DFT (r2SCAN) run on monoclinic hafnia in P2₁/c, no. 14, substitutional N impurity at the O site next to a substitutional In impurity at the Hf site, charge +1, at a 3-fold site of O, C1 symmetry, local vibrational mode: the only one, mainly a stretch of O-N (remark: its lab check passed, but had no case like this) finished: isotope shift of the harmonic wavenumber (¹⁵N in place of ¹⁴N at the defect's N) = -17.8 cm-1, isotope shift of the harmonic wavenumber (¹⁸O in place of ¹⁶O at an O 1.41 Å from the defect's N) = -23.2 cm-1
DFT (PBEsol) run on CsCl-type RhAl(110) / about 10 Å of melt-quenched TaN / CsCl-type RhAl(110) junction, small samples, N = 3, lowest-energy one taken, film stack named from the bottom layer upward, close-packed directions parallel (remark: the same calculation in r2SCAN missed its lab check; a learned potential made the glass) finished: rigid work of separation (at the weakest rigid cut) = 2.89 J/m², relaxed work of separation (at the weakest rigid cut) = 2.11 J/m², rigid work of separation (between the lower RhAl and the TaN) = 2.89 J/m², rigid work of separation (between the TaN and the upper RhAl) = 4.16 J/m²
DFT (PBEsol) run on antipolar Pbca-HfO₂ with 3.12% of the host cations replaced by barium and 1.56% of the oxygen sites left vacant to compensate, lattice-matched to the polar phase's (001) plane under -3% biaxial strain, own minimum-energy orientation, cation disorder from a single Hf₃₁BaO₆₃ SQS (remark: not checked against measurements) finished: energy relative to the polar Pca21 film = -86.5 meV per formula unit
DD-r2SCAN run on alpha-quartz silicon dioxide, native O interstitial, overall spin moment 0 μB when the defect charge is 0, 1 μB when it is -1 (remark: a lower electronic state was found; one vibration describes it poorly; such values missed their lab check) finished: Huang Rhys factor (charge 0, from the geometry of charge -1) = 110, effective phonon energy (charge 0, along the 0/-1 configuration coordinate) = 35 meV, effective phonon energy (charge -1, along the 0/-1 configuration coordinate) = 52 meV, emission width at 0 K (hole capture at charge -1) = 0.83 eV
RPBE//rev-vdW-DF2 run on decomposition of adsorbed CH₃NCH to adsorbed CH₃N and adsorbed CH on Al/Sc-terminated Al₃Sc(111) (remark: not checked against measurements) finished: reaction energy (each species adsorbed separately) = -0.42 eV
r2SCAN+rVV10 run on coherent, periodic (111) multilayer of perovskite-phase SrTiO₃ and SrZrO₃, 2 and 2 cation planes in turn, stress-free, space group Pc, pseudocubic axes a ≤ b ≤ c (remark: not checked against measurements) finished: lattice constant a = 3.994 Å, lattice constant b = 4.006 Å, lattice constant c = 4.006 Å, volume per formula unit = 64.09 Å³, mean bond angle at the anions that join octahedra = 162.6 degrees, largest deviation of a cell angle from 90° = 0.2 degrees
r2SCAN on r2SCAN+rVV10 geometries run on bare (110) face of RuAl, S atom (bonded to H and C, and to 2 Ru of the surface) of intact adsorbed EtSH, surface coverage 1.00 nm⁻² (remark: at best metastable, as a reacted form is lower) finished: Bader charge of S (ground state) = -0.06 e, Bader charge of S (with the core hole, counting its charge) = -0.30 e, adsorbate's gain of Bader electrons with the core hole (which overstates the charge transfer) = 0.82
PBE0-D3(BJ)//ωB97X-D3(BJ) run on Cl⁺ fragment ion production via e⁻ + WOCl₄(AsH₃) → WOCl₃(AsH₃) + Cl⁺ + 2e⁻ in the gas phase (remark: not checked against measurements) finished: thermochemical threshold energy at 0 K = 15.55 eV
DD-r2SCAN run on cubic indium(III) oxide, substitutional S impurity at the O site, overall spin moment 0 μB when the defect charge is +2, 1 μB when it is +1 (remark: a lower electronic state was found; one charge is never the lowest (negative U); from an extrapolated curve; such barriers missed their lab check, and real ones can be far lower) finished: classical capture barrier from the configuration-coordinate curves (electron capture at charge +2) = 0.22 eV, Marcus capture barrier (electron capture at charge +2) = 0.17 eV
PBE0-D3(BJ) run on gas-phase reaction AlCl2(NEt2) → AlCl2(NHEt) + C2H4 (remark: not checked against measurements) finished: reaction enthalpy at 298 K = 85.7 kJ/mol, reaction entropy at 298 K and 1 bar = 172 J/(mol K)
PBEsol on HSE06 geometries run on zinc-blende Si₀.₅Ge₀.₅ in F-43m, no. 216, native Si interstitial, an ordered alloy, charge +1, spin 1/2, about C1 symmetry, nucleus: Si with 4 Ge at 2.39 to 2.41 Å, 3.29 Å from the atom with the most spin (remark: this charge is never the stable one; sensitive to the k-mesh) finished: net spin on the atom (in its Voronoi cell) = 0.012 electrons
a mean-field microkinetic model on RPBE//rev-vdW-DF2 (worse than guessing on published processes) run on MoOCl₃/CO thermal ALD process for Mo on Mo(110), doses: 10 Pa for 2 s then 100 Pa for 10 s, with 5 s purges (remark: this model missed its lab check; saturation is unsure, as dense layers rebuild the surface; etching, with solid C favoured; that may be false, as this functional puts deposition too far uphill; etching may be this functional's error) finished: net Mo growth per cycle (400 °C) = -0.92 atoms/nm²
PBEsol ΔSCF on r2SCAN+rVV10 geometries run on adsorbate-free (111) surface of CoSi₂ with Si/Co/Si as its top three atomic layers, surface Si atom (bonded to 3 Co and 3 Si, and to Br of the adsorbate; 0.1 Å below the adsorbate-free surface's top heavy atom) beside adsorbed atomic Br, surface coverage 0.91 nm⁻² (remark: its lab check passed, but had no case like this) finished: core-level Si 2p3/2 binding energy (from the Fermi level, calibrated to one measured line) = 99.58 eV, core-level Si 2p3/2 binding-energy shift (relative to the substrate's own line) = 0.00 eV
transition-state theory on rev-vdW-DF2//r2SCAN+rVV10 run on beta-Si₃N₄ (0001) with 6.0 OH and 6.0 NH groups per nm², pyridine adsorbed, 1.50 nm² of surface per supercell (remark: not checked against measurements; the slab has a lower form) finished: Arrhenius activation energy of molecular desorption (250 °C) = 0.68 eV, log10 of the rate constant of molecular desorption in s⁻¹ (150 °C) = 8.3, log10 of the rate constant of molecular desorption in s⁻¹ (250 °C) = 9.9, log10 of the rate constant of molecular desorption in s⁻¹ (350 °C) = 10.9, log10 of the rate constant of molecular desorption in s⁻¹ (450 °C) = 11.6
RPBE on rescaled rev-vdW-DF2 geometries run on atomic boron adsorbed on the Ni–Si-terminated (111) surface of NiSi, axes b < a < c, 1.3 B atoms/nm², most stable site (remark: the same calculation in rev-vdW-DF2 missed its lab check on pure metals) finished: adsorption energy (B taken from gaseous BH3 minus 3/2 H2, negative if exothermic) = -0.80 eV
r2SCAN ΔSCF on r2SCAN+rVV10 geometries run on clean W(110) surface, N atom (bonded to H and 2 Si, and to W of the surface) of intact adsorbed SiMe3(NHSiMe3), surface coverage 0.88 nm⁻² (remark: not checked against measurements; at best metastable, as a reacted form is lower) finished: core-level N 1s binding-energy shift (relative to N bonded to H and 2 Si in gaseous SiMe3(NHSiMe3), after adding the adsorbate-free surface's work function) = 0.30 eV, initial-state part of the N 1s shift (relative to N bonded to H and 2 Si in gaseous SiMe3(NHSiMe3), after adding the adsorbate-free surface's work function) = 2.74 eV, final-state (screening) part of the N 1s shift (relative to N bonded to H and 2 Si in gaseous SiMe3(NHSiMe3), after adding the adsorbate-free surface's work function) = -2.44 eV